Calculated properties

When a Hf-for-Al substitution (Hf_{Al}) in cubic ordered In0.25Al0.75P (space group No. 215) (an ordered alloy) is calculated with r2SCAN with HSE06 band edges + a polaron self-interaction correction (remark: such peaks were too low in GaN; this method missed its lab check on levels), the free-to-bound emission peak (radiative hole capture, initial q = 0) is 1.71 eV.